First-principles data

| Formula | System | Functional | Remark | Isotropic hyperfine coupling constant of ¹⁷⁷Hf [MHz] | ¹⁷⁷Hf anisotropic hyperfine parameter b (A∥ = a + 2b) [MHz] |
|---|---|---|---|---|---|
| m-HfO2 | C_{O}-Ta_{Hf} complex, charge +2, spin 1/2, on the O site with 3 Hf at a mean 2.08 Å, about C1 symmetry, nucleus: Hf with 7 O at 2.04 to 2.30 Å, 3.07 Å from the atom with the most spin | HSE06 | hardly checked against measurements for such a metal; the isotropic part lacks core polarization | 13.6 | 0.97 |